Computed values

With HSE06 hybrid DFT, we obtain for H_i near the Si3N4/GaN interface, both polar faces of GaN (2.7 Å into a-Si3N4 from interface 1, Ga-face GaN(0001)/a-Si3N4, bonded to 1 N for q = +2, to 1 Si for q = -1, E_F = VBM of GaN, relative to H2 molecules) (remark: one site in one model; the defect moves or rebonds away from this site; not checked against measurements) a defect formation energy in charge state +2 of -2.39 eV and a defect formation energy in charge state +1 of -2.54 eV.
Calculations on CH3C(O)2CHCO adsorbed on Ir(100) with r²SCAN+rVV10//rev-vdW-DF2 (remark: the same calculation in rev-vdW-DF2 missed its lab check) yield a formation energy relative to CH4(g), H2O(g) and H2(g) of 4.07 eV.
Calculations on interstitial hydrogen near the interface between HfO2 and Si(001) (0.1 Å into the amorphous HfO2 from interface 2, the lower (001) face of Si against HfO2, bonded to 1 O at charge +1, bonded to 1 H at charge -1, Fermi level at the VBM of Si, against H2 molecules) with r2SCAN meta-GGA (remark: one site in one model; its depth differs with its charge; not checked against measurements) yield a defect formation energy in charge state +1 of -0.34 eV.
With r2SCAN meta-GGA, we obtain for HfO2/Ge(001) interface with a nearby oxygen vacancy (0.2 Å into the amorphous HfO2 from interface 2, the lower (001) face of Ge against HfO2, at a site bonded to 2 Ge + 1 Hf, Fermi level at the VBM of Ge, against O2 molecules) (remark: one site in one model; not checked against measurements) a defect formation energy in charge state -1 of 4.03 eV and a defect formation energy in charge state -2 of 4.66 eV.
With optB88-vdW//rev-vdW-DF2, we obtain for CHCHCHCHCCC adsorbed on Mo(110) precovered with 10.7 O per nm² (1.12 nm² cell) (remark: the same calculation in rev-vdW-DF2 missed its lab check on clean surfaces; the layer rearranges into a higher form than its reference, and a lower one may exist; the layer has a lower arrangement that the search missed) an energy of formation from CH4(g) and H2(g) of 8.92 eV and an adsorption energy penalty vs. the clean surface (positive = weaker binding) of 3.07 eV.
With optB88-vdW//rev-vdW-DF2, we obtain for CH3CH2CH2 adspecies on the Si termination of Mo5Si3(110) (remark: the same calculation in rev-vdW-DF2 missed its lab check) an energy of formation from CH4(g) and H2(g) of 1.27 eV.
With optB88-vdW//rev-vdW-DF2, we obtain for Ni(CO)2 adsorbed on Al-terminated Ni2Al3(10-11) (remark: the same calculation in rev-vdW-DF2 missed its lab check) a formation energy relative to Ni(s), CH4(g), H2O(g) and H2(g) of 1.64 eV.
With HSE06 hybrid DFT, we obtain for interstitial Ag near the a-Al2O3/a-InGa3Zn2O8 interface (1.5 Å into the amorphous InGa3Zn2O8 from interface 2, bonded to 4 O at charge +3, bonded to 3 O + 1 Zn at charge +1, Fermi level at the VBM of amorphous InGa3Zn2O8, against fcc Ag) (remark: one site in one model; includes a wider rearrangement of the stack; the defect moves or rebonds away from this site; not converged with the cell's size; a hybrid's energy for a metal is a doubtful reference; not checked against measurements) a defect formation energy in charge state +3 of -2.93 eV and a defect formation energy in charge state +2 of -2.13 eV.
Calculations on atomic H on Rh(100) with rev-vdW-DF2 (remark: this method missed its lab check) yield a formation energy with H2(g) as the reference state of -0.52 eV.
Calculations on SiH2I on Si-terminated IrSi(011) (cell axes b < a < c) pre-covered with 8.3 I/nm² (in-plane cell area 1.57 nm²) with r²SCAN+rVV10//rev-vdW-DF2 (remark: the same calculation in rev-vdW-DF2 missed its lab check on clean surfaces; the layer rearranges into a higher form than its reference, and a lower one may exist; an adsorbed state may be short-lived) yield a formation energy relative to SiH4(g), HI(g) and H2(g) of -0.83 eV and an adsorption energy penalty vs. the clean surface (positive = weaker binding) of 2.06 eV.
Calculations on interstitial Cl in amorphous In-Zn-O with an In/Zn atomic ratio of 1/3 (at a site where it rests at charge -1 as a chloride ion, with Cl bonded to Zn at 2.36 Å, Zn at 2.67 Å, Zn at 2.71 Å, Zn at 2.77 Å, Fermi level at the conduction band minimum, against ½Cl2) with DD-PBE0 (remark: a learned potential made the glass; not checked against measurements; one site in one model; a lower form exists; includes a lasting rearrangement of the glass) yield a formation energy in charge state -1 of -0.46 eV.
With HISS, we obtain for an O vacancy near the interface of HfO2/SiO2 on Si(001) (model 2) (2.8 Å into the amorphous SiO2 from interface 3, the second interface of SiO2 with HfO2, at a site bonded to 2 Si, Fermi level at the VBM of Si, against O2 molecules) (remark: one site in one model; the carrier is trapped on other atoms nearby; its rebonding leaves an atom further out short of a bond; the defect moves or rebonds away from this site; not converged with the cell's size; not checked against measurements) a defect formation energy in charge state +1 of 7.73 eV.
With HISS, we obtain for a Si vacancy close to the SiO2/strained Si0.75Ge0.25(110) interface (in-plane lattice constant of Si) (8.7 Å into the Si0.75Ge0.25 from interface 1, at a site bonded to 4 Si, Fermi level at the VBM of Si0.75Ge0.25, against Si) (remark: one site in one model; the defect moves or rebonds away from this site; a nearby site is lower; its rebonding leaves an atom further out short of a bond; not converged with the cell's size; not checked against measurements) a defect formation energy in charge state -3 of 7.39 eV.
Calculations on fluorine incorporated in place of oxygen in an amorphous In-Zn-O network (In-to-Zn ratio of 2 to 1) (site: O, original coordination: 3 In (2.05, 2.11, 2.13 Å), Fermi level: CBM, reference states: ½F2 and ½O2) with HISS (remark: a learned potential made the glass; not checked against measurements; one site in one model; includes a lasting rearrangement of the glass) yield a formation energy in charge state +1 of -0.95 eV.
Calculations on a neutral Si vacancy in NiSi2 (Fm-3m) with PBEsol on r²SCAN geometries (remark: not checked against measurements) yield a formation energy referenced to bulk Si of 0.71 eV.
With HISS, we obtain for chlorine substituting for oxygen in amorphous InGaZnO4 with a low density of 4.75 g/cm³ (n-type limit (E_F at the CBM), ½Cl2 and ½O2 reservoirs, O site with pre-defect bonds Zn–O 1.95, 2.00, 2.05 Å and In–O 2.06 Å) (remark: a learned potential made the glass; not checked against measurements; one site in one model; includes a lasting rearrangement of the glass) a formation energy in charge state +1 of 1.58 eV.